Simulation summary

At the PBEsol on r2SCAN+rVV10 geometries level, a free-standing (001) film of 6 cation layers cut from anatase (I41/amd) TiO2 (2×2 cell, with 3 × (O replaced by 2 F) on each face per 57 Å² cell) (remark: not checked against measurements; these methods wrongly put other TiO2 phases below rutile) shows an energy relative to the bulk rutile (P42/mnm) phase and free HF and H2O at 0 K of -177.7 meV per cation and an energy of the crystal that it was cut from relative to the bulk rutile (P42/mnm) phase of -63.4 meV per cation.